Computed values

Compound & Symmetry & System & Method & Remark & Surface formation energy [J/m²] \\
\hline
AgGaOS(001) & #14 & film thickness 5.8 Å & r2SCAN & doubtful: it includes the strain energy of another functional's geometry & 0.53 \\
CaLa5(110) & #123 & film thickness 7.7 Å & MACE-MPA-0 (machine-learned potential) & - & 0.59 \\
Ru2CoAg(11-20) & #156 & film thickness 6.7 Å & MACE-MPA-0 (machine-learned potential) & - & 1.84 \\
Ba3Si2As4(001) & #15 & film thickness 12.9 Å & PET-OMat-S (machine-learned potential) & - & 0.29 \\
ScAsTe(010) & #62 & film thickness 9.7 Å & MS1 & doubtful: it includes the strain energy of another functional's geometry & 0.97 \\
Zr6AuAg & I4/mmm & (100) surface, 6.7 Å film & r2SCAN & - & 1.71 \\
iron monoboride (FeB) & #63 & (100) facet, film thickness 7.1 Å & r2SCAN & doubtful: it includes the strain energy of another functional's geometry & 3.07 \\
BaZrIr(100) & #129 & film thickness 9.3 Å & vdW-DF3-opt1 & doubtful: it includes the strain energy of another functional's geometry & 1.12 \\
SrNi2F6(11-20) & #162 & film thickness 5.2 Å & r2SCAN & - & 0.66 \\
Pb4SnSeTe4(110) & #107 & film thickness 12.7 Å & PET-OMat-S (machine-learned potential) & - & 0.10 \\
ordered TiIn0.8Ga0.2(110) & #123 & film thickness 8.3 Å & r²SCAN+D3(BJ)-ATM & - & 1.61 \\
NiCu2Zn3(110) & #123 & film thickness 7.5 Å & PBEsol & - & 1.61 \\
Rb2CrCl4 & I4/mmm & (100) surface, 12.4 Å film & HSE12s & doubtful: it includes the strain energy of another functional's geometry & 0.15 \\
PtZn3 & Pmmn & (100) surface, 8.7 Å film & optB88-vdW & doubtful: it includes the strain energy of another functional's geometry & 1.28 \\
LaRhGe(001) & #12 & film thickness 15.6 Å & PET-OMat-S (machine-learned potential) & - & 0.60 \\
Sc2AlSi2 & P4/mbm & (100) surface, 16.4 Å film & r²SCAN+rVV10 & doubtful: it includes the strain energy of another functional's geometry & 1.72 \\
V2MoAu & P4/nmm & (001) surface, 12.3 Å film & HSE03 & doubtful: it includes the strain energy of another functional's geometry & 1.25 \\
SrAg4(100) & #139 & film thickness 8.6 Å & r²SCAN+SOC & - & 0.76 \\
Ca4Zn3In(100) & #139 & film thickness 7.8 Å & N12 & doubtful: it includes the strain energy of another functional's geometry & 0.79 \\
barium oxide (BaO) & #194 & (10-10) facet, film thickness 15.6 Å & r2SCAN & - & 0.50 \\
Ta5W4Al(101) & #123 & film thickness 9.6 Å & r²SCAN+SOC & doubtful: it includes the strain energy of another functional's geometry & 3.42 \\
CaTlSbCl6(11-20) & #149 & film thickness 14.0 Å & SevenNet-l3i5 (machine-learned potential) & - & 0.13 \\
In6PSb5(100) & #12 & film thickness 12.9 Å & r2SCAN & - & 0.40 \\
IrAl3 & Pnma & (100) surface, 10.6 Å film & PET-OMAD-S (machine-learned potential) & - & 1.99 \\